[GGA-PBEsol] BeZn2Te3, (100)-oriented slab, ≈8-Å-thick layer, film plane {110} in the underlying cubic frame: calculated smallest direct gap = 2.008 eV
[HSE] tetragonal AcZn2PN4 (space group I-42m), As substituting for N (As_N), sublattice concentration 1/16: calculated widest gap near the Fermi level = 2.570 eV, calculated gap between filled and empty levels = 2.570 eV
[GGA-PBEsol] (001) orthorhombic Ti3Ni surface (space group Cmcm), slab thickness = 8.2 Å: density of states within about 0.2 eV of the Fermi level = 1.479 states/eV per atom
[GGA-PBEsol] Ti8Al2C3N3 (space group P-3m1): bulk modulus = 195 GPa
[r²SCAN] (11-20) rhombohedral CsAcS2 surface (space group R-3m), slab thickness = 4.4 Å: calculated band gap = 3.1 eV
[MACE-MPA-0 (machine-learned potential)] (10-10) hexagonal LaPd2Ga surface (space group P63/mmc), slab thickness = 3.8 Å: surface energy = 1.3 J/m2
[r²SCAN] Pd5AuIn3 (space group P63/mcm), neutral Pd vacancy (11-fold site), 36-atom cell: mean outward shift of the defect site's first shell of neighbours = -0.071 Å, largest shift of a host atom = 0.308 Å
[GGA-PBEsol] trigonal Mg2PbS3 (space group P-3m1): volume = 20 Å³/atom